Formula; System; Functional; Remark; Result
trifluoroacetylacetone (enol) adsorbed on bare Si(100), with buckled dimers (p(2×2)); coverage 0.85 per nm², intact; HSE06-D3//r²SCAN+rVV10; the same calculation in r2SCAN+rVV10 missed its lab check; adsorption energy (negative if bound) -2.96 eV
(3-aminopropyl)triethoxysilane adsorbed on amorphous SiO2 with 4.1 F per nm²; adsorbed without dissociation, 0.69/nm²; rev-vdW-DF2//r²SCAN+rVV10; "not checked against measurements; one small patch, and a learned potential made the glass; the surface is metastable, as it has a lower form"; adsorption energy (negative if bound) -1.11 eV
COS adsorbed on fluorinated α-Al2O3(0001), with 15.3 bridging F per nm²; coverage 0.73 per nm², intact; RPBE-D3//r²SCAN+rVV10; not checked against measurements; adsorption energy (negative if bound) -0.20 eV
atomic Cl adsorbed on amorphous HfO2 with 6.7 F per nm²; adsorbate loading of 0.84 per nm²; r²SCAN+rVV10; "not checked against measurements; one small patch, and a learned potential made the glass; the surface is metastable, as it has a lower form"; "adsorption energy (negative if bound) -1.40 eV; adsorption energy (against half a free Cl2 molecule) -0.09 eV"